DFT results

Crystal  Space group  System  Method  Work function [eV]  observed
dimolybdenum nitride (Mo$_{2}$N)  No. 166  (10$\bar{1}$1) facet, 12.3 Å thick film  WC  3.68  Mo2N (phase not stated): work function = 5.33 eV
TaMoTe2Se2  -  sheet  DFT-PBEsol  5.01  -
HfZrTiN$_{3}$(010) slab  No. 44  8.9 Å thick film  DFT-r2SCAN  2.16  -
Pb2SSe  R-3m  (11-20) surface, 6.5 Å film  DFT-PBE  4.34  -